Simulation summary

Q: What does DD-r2SCAN give for the vacancy–N complex (V_O–N_O) in bixbyite diindium trioxide (space group Ia-3) (net spin 1 μB at charge +2 and 0 μB at charge +1, in a metastable form at charge +1) (remark: one charge is never the lowest (negative U); such values missed their lab check)?
A: The photon energy of vertical emission on electron capture at charge +2, if radiative is 0.62 eV and the vertical optical ionization energy, electron to the conduction band, initial charge state +1 is 2.75 eV.

Q: What does HISS give for C on O's site next to La on Hf's site in monoclinic HfO2 (space group P21/c) (on the O site with 3 Hf neighbours at a mean 2.08 Å, net spin 1 μB at charge +2 and 2 μB at charge +1, in a metastable form at charge +2) (remark: it has rearranged away from the named sites; one charge is never the lowest (negative U); such values missed their lab check)?
A: The photon energy of vertical emission on electron capture at charge +2, if radiative is 2.17 eV and the vertical optical ionization energy, electron to the conduction band, initial charge state +1 is 5.23 eV.

Q: What does HSE06 hybrid DFT give for an O interstitial (O_i) in HfZrO4 (hafnium zirconate) (space group Pc) (net spin 0 μB at charge +2 and 1 μB at charge +1, in a metastable form at charge +1) (remark: one charge is never the lowest (negative U); such energies were too low in their lab check)?
A: The photon energy of vertical emission on electron capture at charge +2, if radiative is 0.39 eV.

Q: What does r2SCAN meta-GGA give for an In antisite on the P site (In_P) in zinc-blende indium monophosphide (net spin 2 μB at charge +2 and 3 μB at charge +1) (remark: the spin is unsure; such energies were too low in their lab check)?
A: The photon energy of vertical emission on electron capture at charge +2, if radiative is 0.76 eV and the E_abs for hole photoemission to the valence band from q = +2 (vertical) is 0.27 eV.

Q: What does r2SCAN meta-GGA give for Ge on La's site in hexagonal La2O3 (space group P-3m1) (net spin 1 μB at charge 0 and 0 μB at charge -1, in a metastable form at charge 0) (remark: one charge is never the lowest (negative U); the host also self-traps holes; such energies were too low in their lab check)?
A: The vertical emission energy for radiative hole capture at charge state -1 is 0.62 eV and the E_abs for hole photoemission to the valence band from q = 0 (vertical) is 2.94 eV.

Task: estimate the DD-r2SCAN result for interstitial Ag (Ag_i) in alpha-aluminum(III) oxide (net spin 1 μB at charge +2 and 0 μB at charge +1) (remark: the same atoms are lower as another defect; such values missed their lab check).
Answer: photon energy of vertical emission on electron capture at charge +2, if radiative 5.80 eV, vertical optical ionization energy, electron to the conduction band, initial charge state +1 8.62 eV, vertical emission energy for radiative hole capture at charge state +1 1.53 eV and E_abs for hole photoemission to the valence band from q = +2 (vertical) 4.35 eV

Task: estimate the HISS result for a vacancy on the N sublattice (V_N) in h-boron nitride (space group P63/mmc) (net spin 1 μB at charge 0 and 0 μB at charge -1) (remark: such values missed their lab check).
Answer: photon energy of vertical emission on electron capture at charge 0, if radiative 0.58 eV, vertical optical ionization energy, electron to the conduction band, initial charge state -1 2.24 eV, vertical emission energy for radiative hole capture at charge state -1 4.02 eV and E_abs for hole photoemission to the valence band from q = 0 (vertical) 5.68 eV

Q: What does HISS give for Au on Si's site next to interstitial Cr in diamond cubic Si (space group Fd-3m) (net spin 3 μB at charge 0 and 4 μB at charge -1) (remark: such values missed their lab check)?
A: The photon energy of vertical emission on electron capture at charge 0, if radiative is 0.12 eV, the vertical optical ionization energy, electron to the conduction band, initial charge state -1 is 0.35 eV, the vertical emission energy for radiative hole capture at charge state -1 is 1.08 eV and the E_abs for hole photoemission to the valence band from q = 0 (vertical) is 1.30 eV.

Task: estimate the HSE06 hybrid DFT result for a Mn-on-B substitution (Mn_B) in cubic boron monoarsenide (space group F-43m) (net spin 3 μB at charge +1 and 4 μB at charge 0) (remark: may be a broken-symmetry spin state; such energies were too low in their lab check).
Answer: photon energy of vertical emission on electron capture at charge +1, if radiative 1.70 eV and E_abs for hole photoemission to the valence band from q = +1 (vertical) 0.12 eV

Q: What does r2SCAN meta-GGA give for the vacancy–Ca complex (V_Ga–Ca_Ga) in wurtzite gallium mononitride (space group P63mc) (net spin 1 μB at charge +1 and 0 μB at charge 0) (remark: the same atoms are lower as another defect; such energies were too low in their lab check)?
A: The photon energy of vertical emission on electron capture at charge +1, if radiative is 1.39 eV, the vertical optical ionization energy, electron to the conduction band, initial charge state 0 is 2.29 eV, the vertical emission energy for radiative hole capture at charge state 0 is 0.08 eV and the E_abs for hole photoemission to the valence band from q = +1 (vertical) is 0.97 eV.

Q: What does r2SCAN meta-GGA give for the vacancy–P complex (V_N–P_Si) in beta-trisilicon tetranitride (on the N site with 3 Si neighbours at a mean 1.74 Å, net spin 0 μB at charge 0 and 1 μB at charge -1) (remark: one charge is never the lowest (negative U); such energies were too low in their lab check)?
A: The photon energy of vertical emission on electron capture at charge 0, if radiative is 0.45 eV, the vertical optical ionization energy, electron to the conduction band, initial charge state -1 is 2.53 eV, the vertical emission energy for radiative hole capture at charge state -1 is 2.46 eV and the E_abs for hole photoemission to the valence band from q = 0 (vertical) is 4.54 eV.

Task: estimate the HISS result for a Mn-on-Si substitution (Mn_Si) in β-carborundum (net spin 2 μB at charge +1 and 3 μB at charge 0) (remark: such values missed their lab check).
Answer: photon energy of vertical emission on electron capture at charge +1, if radiative 1.17 eV, vertical optical ionization energy, electron to the conduction band, initial charge state 0 1.84 eV, vertical emission energy for radiative hole capture at charge state 0 0.91 eV and E_abs for hole photoemission to the valence band from q = +1 (vertical) 1.58 eV